| formula | space group | system | functional | remark | result |
|---|---|---|---|---|---|
| thermal ALD of CuAl2 on Al-terminated θ-CuAl2(001) from [Cu(iPr-amd)]2, then Al(CH3CH(CH2)CH3)3 | - | doses: 10 Pa for 2 s then 100 Pa for 10 s, with 5 s purges, iPr-amd: N,N'-diisopropylacetamidinate | a mean-field microkinetic model on optB88-vdW//rev-vdW-DF2 (worse than guessing on published processes) | this model missed its lab check; the precursor already loosens a ligand as it lands; the model has no sink for the precursor's carbon, so any that stays limits growth; saturation is unsure, as dense layers rebuild the surface; the cycles deposit an excess of the co-reactant's metal, with solid AlN favoured; the co-reactant alone keeps depositing its own metal | net areal density of Al atoms added per cycle at 300 °C 150000 atoms/nm² |
| PtSe$_{2}$ (top)/ZrS$_{2}$ (bottom) bilayer with antiparallel alignment and AbC AcB stacking | - | stacking listed bottom to top, anions in uppercase, layers strained to a common in-plane lattice constant | rev-vdW-DF2 | not checked against measurements; sensitive to the choice of valence shells | vertical separation between the closest atomic planes of neighboring layers 2.986 Å |
| amorphous 1:1:2 indium-gallium-zinc oxide | - | In atom (neighbours O at 2.14, 2.16, 2.17, 2.23, 2.28 and 2.31 Å; nearest metal Zn at 2.79 Å; 3.24 Å from the defect) at interstitial H (charge +1; as a hydroxyl; nearest metals Zn at 2.3 Å, Ga at 2.4 Å, Ga at 2.7 Å, Zn at 2.9 Å and Zn at 3.1 Å) | LAK on r2SCAN geometries | such values missed their lab check, which had only other elements; a learned potential made the glass; includes a lasting rearrangement of the glass | ¹¹⁵In NQCC (C_Q) -111 MHz; EFG asymmetry parameter η 0.67 |
| a-InGaZnO$_{4}$ at a low density of 4.75 g/cm³ | - | O atom (bonded to 4 Zn; 2.94 Å from the defect) at an O vacancy (charge +2; the missing O was bonded to 1 In, 1 Ga and 1 Zn; nearest metals Zn at 2.0 Å, In at 2.3 Å, Ga at 2.9 Å, Zn at 3.2 Å and Ga at 3.3 Å) | r2SCAN | not checked against measurements; a learned potential made the glass; without the cell's charged background, about 0.2 eV higher per unit of positive charge; with the core hole its sign may differ | initial-state O 1s core-level shift (CLS) from the mean O binding energy in the defect-free film 0.26 eV; initial-state ΔBE(O 1s) vs. the same atom without the defect 0.32 eV |
| first TS in the Ge-O bond-breaking reaction of OH⁻(aq) with the GeO$_{2}$ model cluster Ge(OH)$_{3}$-OGeH$_{3}$ | - | 3 further explicit waters, etchant at 1 mol/L, associative path; at this point: Ge-O forms and H transfer | ωB97M-V/SMD//B3LYP-D4 | - | Ge–O(leaving group) Wiberg bond index 0.66; IAO net charge q(Ge) of the central atom 1.70 e; intrinsic atomic orbital (IAO) charge of the departing oxygen -0.98 e; forming-bond Ge–O Wiberg index 0.32 |
| an adlayer of dmap on Ni-terminated δ-Ni2Si(100) (axes b < a < c) | - | 1.57 nm² cell, dmap: 1-dimethylamino-2-propoxide | r2SCAN+rVV10//rev-vdW-DF2 | not checked against measurements; a forced packing, past saturation | mean formation energy per adsorbate at 3.8 per nm², referenced to CH$_{4}$(g), H$_{2}$O(g), NH$_{3}$(g) and H$_{2}$(g) 4.39 eV |
| amorphous SiO$_{2}$ surface bearing 4.1 OH groups per nm² | - | reaction O-[C4H12NSi]* + Ru(dmpd)2 → O-Ru(dmpd)* + [C4H12NSi]dmpd (Ru(dmpd)2 = bis(2,4-dimethylpentadienyl)ruthenium) at a full inhibitor layer of bis(dimethylamino)dimethylsilane (bound by SiMe2(NMe2)2 + H* → SiC4H12N* + C2H7N; 2.1 per nm²), cell footprint 1.45 nm², gas pressure set to 10 Pa | transition-state theory on HSE06-D3(BJ)//r2SCAN+rVV10 | not checked against measurements; a higher saddle may lie on the way; a spectator ligand has slipped on or left its metal; one patch of a glass that a learned potential made; the slab has a lower form; with estimated vibrations | log10 of the first-order rate constant for reaction of the adsorbed species, in s⁻¹, at 250 °C -34.4 |
| gas-phase dissociation TaF4(SMe)⁺ → TaF4 + SMe⁺ | - | - | ωB97M-V//ωB97X-D3(BJ) | not checked against measurements | energy of dissociation at 0 K 3.13 eV |
| Cl-for-Ni substitution at the Σ5 (210)[001] STGB of fluorite NiSi$_{2}$ | - | area per solute atom of 1.30 nm² | RPBE | not checked against measurements; a lower, rearranged form isn't counted; the cut leaves faces that lie above the crystal's plain ones | change in ideal work of separation per segregant atom, Rice-Wang thermodynamic model, segregant remaining at its as-fractured site (negative if embrittling) -2.67 eV |
| gas-phase dissociative electron attachment e⁻ + Ru(chd)(CO)2 → Ru(CO)2⁻ + chd | - | chd: 1,3-cyclohexadiene | B2GP-PLYP-D3(BJ)//ωB97X-D3(BJ) | not checked against measurements | thermochemical reaction threshold ΔE(0 K) 1.54 eV |
| an isolated pair of neutral Al and I atoms | - | lowest electronic state found, the interaction energy over the bare nuclei's repulsion | scalar-relativistic r2SCAN | not checked against measurements | screening function at r = 1.2 Å 0.00694; screening function at r = 1.3 Å 0.00521; screening function at r = 1.4 Å 0.00382; screening function at r = 1.5 Å 0.00269; screening function at r = 1.6 Å 0.00178; screening function at r = 1.8 Å 0.000493 |
| CoSi$_{2}$ (cobalt silicide) | Fm-3m | C1 (fluorite) structure, fully relaxed tensile deformation in the [210] direction | r2SCAN | - | volume strain ε$_{V}$ in tension at ε = 1% 0.3 %; volume strain ε$_{V}$ in tension at ε = 2.5% 0.8 %; volume strain ε$_{V}$ in tension at ε = 5% 1.7 %; volume strain ε$_{V}$ in tension at ε = 7.5% 2.6 %; volume strain ε$_{V}$ in tension at ε = 10% 3.6 % |
| Co | Fm-3m | carbon in an interstitial position ($\mathrm{C_{i}}$), ferromagnetic state, most favorable site, C–Co coordination number 6 | RPBE | - | net Bader charge of carbon -0.93 e; Bader atomic volume of carbon 7.4 Å3; C site moment, m(C) 0.11 μB; Δμ$_{tot}$ relative to the defect-free crystal -3.2 μB |
| reaction NbH3Cp2(g) + 4 SiH4(g) → NbSi2(s) + 2 cyclo[CH(SiH3)CHCHCHCH](g) + 13/2 H2(g) | - | - | ωB97M-V with measured sublimation enthalpies and rev-vdW-DF2's formation energy of the solid | this method missed its lab check | ΔH$_{rxn}$(298 K) -1.24 eV |
| CrB-type CaSi | Cmcm | monocrystalline with (101) top facet, current flow in the plane of that facet and normal to [10-1], zero surface specularity | r2SCAN + a Boltzmann size-effect model | not checked against measurements; its bulk resistivity comes from a calculation that missed its lab check | electrical resistivity at T = 295 K for a square cross-section interconnect line with 5 nm width 183 micro-ohm cm; electrical resistivity at T = 295 K for a square cross-section interconnect line with 10 nm width 125 micro-ohm cm; electrical resistivity at T = 295 K for a square cross-section interconnect line with 20 nm width 94.4 micro-ohm cm |
| reaction Al(C2H5)(EtCp)* → Al(C2H5)* + (EtCp)* on Al/Co-terminated CoAl(110) | - | - | rev-vdW-DF2 | this method missed its lab check; the program warned about an electronic state; the saddle has no imaginary mode on a rigid slab | E$_{TS}$ − E$_{IS}$, with the adsorbed reactant as initial state 0.52 eV |
| CH$_{3}$CCHC(CH$_{3}$)O(a) → CH$_{3}$CCHCCH$_{3}$(a) + O(a) on RhAl(110)-Al/Rh | - | - | r2SCAN+rVV10//rev-vdW-DF2 | the same calculation in rev-vdW-DF2 missed its lab check | E$_{TS}$ − E$_{IS}$, with the adsorbed reactant as initial state 0.57 eV |
| amorphous In-Ga-Zn oxide (In:Ga:Zn = 5:1:6) | - | O vacancy (charge +1; the missing O was bonded to 1 In, 1 Ga and 1 Zn; nearest metals Ga at 1.8 Å, Zn at 2.1 Å, In at 2.4 Å, Zn at 3.3 Å and Zn at 3.8 Å) | HSE06 on r2SCAN geometries | not checked against measurements; a learned potential made the glass; it may ionize in a larger cell; this form is never the stable one in HSE06 | second-moment width √M$_{2}$ of the full In, Ga and H ESR hyperfine envelope 97.1 mT; overall ESR hyperfine broadening from In, Ga and H nuclei (standard deviation σ, single dominant nucleus excluded) 8.8 mT; participation ratio (PR) of the spin density as a fraction of a roughly 160-atom cell 0.031 |
| the reaction Ni(iPr-amd)2* → Ni(CH3CH(CH3)NC(CH2)NCH(CH3)CH3)(iPr-amd)* + H* on Ni/Si-terminated NiSi(111) precovered with 2.6 Si per nm² | - | 1.54 nm² cell, iPr-amd: N,N'-diisopropylacetamidinate | RPBE//rev-vdW-DF2 | the surface itself rearranges; the layer rearranges into a higher form than its reference, and a lower one may exist | E$_{TS}$ − E$_{IS}$, with the adsorbed reactant as initial state 2.47 eV |
| gas-phase dissociative electron attachment e⁻ + Se(OMe)2 → Se(OMe)⁻ + OCH3 | - | - | B2GP-PLYP-D3(BJ)//ωB97X-D3(BJ) | not checked against measurements | thermochemical reaction threshold ΔE(0 K) 0.63 eV |
| isolated neutral Zn–Br diatomic system | - | lowest-energy electronic solution found, vs. two non-interacting atoms | scalar-relativistic ωB97M-V | not checked against measurements | potential energy of interaction with the atoms 0.6 Å apart 936.9 eV; potential energy of interaction with the atoms 0.7 Å apart 544.0 eV; potential energy of interaction with the atoms 0.8 Å apart 306.0 eV; potential energy of interaction with the atoms 0.9 Å apart 179.6 eV; potential energy of interaction with the atoms 1 Å apart 109.8 eV; potential energy of interaction with the atoms 1.1 Å apart 69.09 eV |
| Ga$_{2}$O$_{3}$ (gallium oxide) | C2/m | monoclinic β-Ga₂O₃ type, a > c > b, β = 104°, strained along the (100) normal with no transverse strain | r2SCAN | past the first instability in r2SCAN | effective elastic modulus of the slowest sound wave at tensile strain ε = 9% -17.9 GPa |
| c-Si | - | sodium in an interstitial position ($\mathrm{Na_{i}}$), q = +1, n$_{def}$ = 1 × 10²⁰ cm⁻³, no scattering by free carriers | HSE06 (partly with r2SCAN force constants) + T-matrix and Boltzmann transport | the same calculation in r2SCAN missed its lab check on dopants that give free carriers | lattice thermal conductivity κ$_{L}$ at 300 K for a boundary mean free path of 20 nm 13.7 W/m-K; lattice thermal conductivity κ$_{L}$ at 300 K for a boundary mean free path of 100 nm 29.0 W/m-K; lattice thermal conductivity κ$_{L}$ at 300 K for a boundary mean free path of 1000 nm 57.0 W/m-K |
| interstitial H in amorphous In-Ga-Zn oxide (In:Ga:Zn = 2:1:1) | - | 171-atom sample no. 8 | HSE06 + transition-state theory with r2SCAN prefactors | a learned potential made the glass; the activation energy is too high, to judge by measurements | activation energy for defect diffusion (charge +1, 100–400 °C) 1.62 eV; log10 D$_{0}$ (cm²/s), q = +1, 100–400 °C -1.2 |